Simulation summary

low-density a-InGaZnO$_4$ (ρ = 5.53 g/cm³), Zn atom (bonded to 3 O and 1 H; to 4 O without the defect; 1.77 Å from the defect) at an O vacancy holding one H (charge +1; as H on metal; the missing O was bonded to 2 In, 1 Ga and 1 Zn; nearest metals Ga at 1.7 Å, Zn at 2.0 Å, In at 2.6 Å, In at 2.9 Å and Ga at 3.2 Å) | r²SCAN (remark: not checked against measurements; a learned potential made the glass; without the cell's charged background, about 0.2 eV higher per unit of positive charge; with the core hole its sign may differ) | initial-state Zn 1s core-level binding energy shift relative to the Zn average in the defect-free film: 0.80 eV | initial-state contribution to the Zn 1s binding energy shift, referenced to the same atom with no defect present: 0.77 eV